DFT results

amorphous InGaZnO4 with a low mass density of 5.24 g cm⁻³, In atom (bonded to 5 O and 1 H; to 6 O without the defect; 2.19 Å from the defect) at an O vacancy holding two H (charge +2; as one H on metal and a hydroxyl; the missing O was bonded to 2 In and 2 Zn; nearest metals In at 2.0 Å, In at 2.2 Å, Zn at 2.2 Å, Zn at 2.3 Å and Ga at 3.4 Å) by LAK on r²SCAN geometries (remark: such values missed their lab check, which had only other elements; a learned potential made the glass; the sign means little, as η is near 1) => quadrupole coupling C_Q of ¹¹⁵In 256 MHz